Computed values

Q: What does DFT (r2SCAN) give for ruthenium at the [11̄0] tilt Σ11 (332) symmetric coincidence-site-lattice grain boundary in FCC Cu (solute at its minimum-energy site, area per solute 1.20 nm²)?
A: The smallest Ru-Cu spacing around the Ru solute is 2.53 Å, the net atomic charge of the Ru solute (Bader) is -0.20 e, the atomic magnetic moment of the Ru solute, Hirshfeld partitioning is 0.00 μ_B and the volume of the Voronoi polyhedron around the Ru solute is 13.2 Å3.